Computed values

According to r²SCAN+rVV10, KAgCl2 (potassium dichloroargentate) (P2_1/c) has an electron density of states mass of 0.48 m_e, an effective density of conduction states at 300 K of 8.4e+18 per cm³, a distance to the next conduction band of 2.05 eV, a hole mass of 3.3 m_e, a hole density of states mass of 3.4 m_e and an effective density of valence states at 300 K of 1.5e+20 per cm³.